At the r2SCAN with HSE06 band edges level, interstitial N in InGaN2 (I-42d) (remark: further charges may be stable) shows a number of unpaired electrons in the +3 charge state of 0.00, a number of unpaired electrons in the +2 charge state of 1 and a number of unpaired electrons in the +1 charge state of 2.
According to r2SCAN with HSE06 band edges, O vacancy in La2OSeF2 (R-3m) (remark: further charges may be stable) has a number of unpaired electrons in the +2 charge state of 0.00, a number of unpaired electrons in the +1 charge state of 1, a number of unpaired electrons in the 0 charge state of 2 and a number of unpaired electrons in the -2 charge state of 2.
At the r2SCAN+rVV10 with HSE06 band edges level, a Fe interstitial in zinc blende InAs (F4̄3m) (remark: further charges may be stable) shows a number of unpaired electrons in the +2 charge state of 4 and a number of unpaired electrons in the +1 charge state of 3.
At the r2SCAN+rVV10 with HSE06 band edges level, a Mg vacancy in rhombohedral ZnMg₄Se₅ (R3m) (site 3a at 0 0 0.4) shows a number of unpaired electrons in the -1 charge state of 1 and a number of unpaired electrons in the -2 charge state of 0.00.
At the r2SCAN+rVV10 with HSE06 band edges level, Mg at the Cu position in tetragonal TaCu₂AgSe₄ (P4̄2m) (remark: further charges may be stable) shows a number of unpaired electrons in the +1 charge state of 0.00 and a number of unpaired electrons in the 0 charge state of 1.
According to r2SCAN with HSE06 band edges, Fe at the Hf position in orthorhombic ZrHfO₄ (Cmmm) has a number of unpaired electrons in the +1 charge state of 3, a number of unpaired electrons in the 0 charge state of 4, a number of unpaired electrons in the -1 charge state of 5, a number of unpaired electrons in the -2 charge state of 4 and a number of unpaired electrons in the -3 charge state of 3.
At the r2SCAN with HSE06 band edges level, O at the As position in cubic AlGa₇As₈ (F4̄3m) (site 16e at 0.38 0.38 0.38) shows a number of unpaired electrons in the +1 charge state of 0.00, a number of unpaired electrons in the 0 charge state of 1 and a number of unpaired electrons in the -1 charge state of 0.00.
According to r2SCAN with HSE06 band edges, Ce at the Ga position in rhombohedral GaF₃ has a number of unpaired electrons in the +1 charge state of 0.00 and a number of unpaired electrons in the 0 charge state of 1.
According to r2SCAN with HSE06 band edges, C on N's site in BaSi6N8 (Imm2) (site 4d at 0 0.32 0.14) has a number of unpaired electrons in the +1 charge state of 0.00, a number of unpaired electrons in the 0 charge state of 1 and a number of unpaired electrons in the -1 charge state of 0.00.
At the r2SCAN with HSE06 band edges level, Li on Zn's site in defect chalcopyrite ZnGa2Se4 (I-4) (remark: further charges may be stable) shows a number of unpaired electrons in the 0 charge state of 1 and a number of unpaired electrons in the -1 charge state of 0.00.
According to r2SCAN with HSE06 band edges, N at the Ge position in triclinic Ge₇Si₂₅ (P1) (site 1a at 0.87 0.37 0.75) (remark: further charges may be stable) has a number of unpaired electrons in the 0 charge state of 1 and a number of unpaired electrons in the -1 charge state of 0.00.
At the r2SCAN with HSE06 band edges level, a Mg-on-Sn antisite defect in orthorhombic SnMgN₂ (Pna2₁) shows a number of unpaired electrons in the -1 charge state of 1 and a number of unpaired electrons in the -2 charge state of 0.00.
According to r2SCAN with HSE06 band edges, Sc vacancy in SrSc2O4 (Pnma) (site 4c at 0.07 0.25 0.39) (remark: further charges may be stable) has a number of unpaired electrons in the +1 charge state of 0.00, a number of unpaired electrons in the -2 charge state of 1 and a number of unpaired electrons in the -3 charge state of 0.00.
According to r2SCAN with HSE06 band edges, interstitial Sr in Sr6TiO8 (Fm-3m) (remark: further charges may be stable) has a number of unpaired electrons in the +2 charge state of 0.00 and a number of unpaired electrons in the +1 charge state of 1.
According to r2SCAN with HSE06 band edges, interstitial Ca in CaGeO3 (P-1) has a number of unpaired electrons in the +2 charge state of 0.00, a number of unpaired electrons in the +1 charge state of 1 and a number of unpaired electrons in the 0 charge state of 0.00.
At the r2SCAN with HSE06 band edges level, S vacancy in CuZn2GaS4 (I-42m) shows a number of unpaired electrons in the +2 charge state of 0.00, a number of unpaired electrons in the 0 charge state of 0.00, a number of unpaired electrons in the -1 charge state of 1 and a number of unpaired electrons in the -2 charge state of 0.00.
At the r2SCAN+rVV10 with HSE06 band edges level, Eu at the In position in rhombohedral AlInSb₂ (R3m) (remark: further charges may be stable) shows a number of unpaired electrons in the 0 charge state of 6 and a number of unpaired electrons in the -1 charge state of 7.
At the r2SCAN+rVV10 with HSE06 band edges level, O at the Bi position in tetragonal BiCa₂SrN (P4/mmm) shows a number of unpaired electrons in the +1 charge state of 0.00 and a number of unpaired electrons in the 0 charge state of 1.
According to r2SCAN with HSE06 band edges, an O interstitial in monoclinic Mg₂Ge₃O₈ (C2/m) has a number of unpaired electrons in the +2 charge state of 0.00, a number of unpaired electrons in the 0 charge state of 0.00, a number of unpaired electrons in the -1 charge state of 1 and a number of unpaired electrons in the -2 charge state of 0.00.
At the r2SCAN with HSE06 band edges level, As on Se's site in CuAuSe4 (P21/m) (site 2e at 0.57 0.25 0.63) shows a number of unpaired electrons in the 0 charge state of 1 and a number of unpaired electrons in the -1 charge state of 0.00.
According to r2SCAN with HSE06 band edges, Ni at the Sn position in chalcopyrite SnZnN₂ (I4̄2d) has a number of unpaired electrons in the +2 charge state of 0.00, a number of unpaired electrons in the +1 charge state of 1, a number of unpaired electrons in the 0 charge state of 2 and a number of unpaired electrons in the -1 charge state of 3.
At the r2SCAN with HSE06 band edges level, Eu at the La position in tetragonal ZnLa₂BaO₅ (I4/mcm) shows a number of unpaired electrons in the 0 charge state of 6 and a number of unpaired electrons in the -1 charge state of 7.
At the r2SCAN+rVV10 with HSE06 band edges level, Sn at the In position in monoclinic GaIn₂BiS₆ (P2₁/m) (site 2e at 0.45 0.25 0.36) shows a number of unpaired electrons in the +1 charge state of 0.00, a number of unpaired electrons in the 0 charge state of 1 and a number of unpaired electrons in the -1 charge state of 0.00.
At the r2SCAN with HSE06 band edges level, F at the O position in defect spinel Ti₃Zn₂O₈ (site 24e at 0.11 0.14 0.39) (remark: further charges may be stable) shows a number of unpaired electrons in the +1 charge state of 0.00 and a number of unpaired electrons in the 0 charge state of 1.